Computed values

rhombohedral CaH (R-3m, #166) was studied in rev-vdW-DF2, where its cell volume per atom equals 20.0 Å3/atom.